Computed values

Q: What does r2SCAN+D3(BJ) give for orthorhombic ordered HfNBr$_{0.5}$I$_{0.5}$ [Pmm2]?
A: The heat of formation is -1.97 eV/atom.

Task: estimate the PET-OMat-S (machine-learned potential) result for tetragonal SnPbLi$_2$S$_2$Se$_2$ [P$\bar{4}$2m] (P2 site ordering, fraction of unlike pairs = 67%).
Answer: heat of formation -0.78 eV/atom

Q: What does HSE06 hybrid DFT give for orthorhombic FeV$_{11}$ [Immm] (remark: doubtful: it relaxed to a cell whose proportions differ from the given one's by over 8%)?
A: The heat of formation is 0.02 eV/atom.

Task: estimate the DFT (PBEsol) result for tetragonal Co$_2$LiSbSe$_4$ [I$\bar{4}$2m].
Answer: heat of formation -0.21 eV/atom

Q: What does mBEEF give for Cu2PtAl3 [P4/mmm]?
A: The heat of formation is -0.58 eV/atom.

Task: estimate the HSE06 hybrid DFT result for orthorhombic TaBiPb$_2$O$_6$ [Pmm2] (remark: doubtful: it includes the strain energy of another functional's geometry).
Answer: heat of formation -1.69 eV/atom

Q: What does r2SCAN meta-GGA give for tetragonal AgCoTi$_6$ [I4/mmm]?
A: The heat of formation is 0.01 eV/atom.

Q: What does PBEsol+D3(BJ) give for triclinic C$_4$H$_{12}$P$_{10}$S$_8$ [P$\bar{1}$] (remark: doubtful: it includes the strain energy of another functional's geometry)?
A: The heat of formation is 0.04 eV/atom.

Q: What does LAK give for ZrGe2SiO8 [Cmmm] (remark: doubtful: it includes the strain energy of another functional's geometry)?
A: The heat of formation is -2.50 eV/atom.

Q: What does AM05 give for orthorhombic PtPd$_2$Y$_3$Li$_3$Si$_3$ [Imm2] (remark: doubtful: it includes the strain energy of another functional's geometry)?
A: The heat of formation is -0.76 eV/atom.

Q: What does DFT (PBEsol) give for orthorhombic Al$_4$Sb$_3$Se [Cmmm]?
A: The heat of formation is -0.10 eV/atom.

Task: estimate the r2SCAN meta-GGA result for orthorhombic Cs$_3$H$_2$F [Immm].
Answer: heat of formation -1.13 eV/atom

Task: estimate the revTPSS result for orthorhombic NbAu$_3$Te$_4$ [Ima2] (remark: doubtful: it includes the strain energy of another functional's geometry).
Answer: heat of formation -0.01 eV/atom

Task: estimate the MACE-MPA-0 (machine-learned potential) result for hexagonal Pd$_6$VNb [P$\bar{6}$m2].
Answer: heat of formation -0.32 eV/atom

Task: estimate the rev-vdW-DF2 result for WMo2S3Se3 [Cm] (remark: doubtful: it includes the strain energy of another functional's geometry).
Answer: heat of formation -0.83 eV/atom

Q: What does DFT (PBEsol) give for monoclinic AgBaCl$_6$ [C2/m]?
A: The heat of formation is -1.08 eV/atom.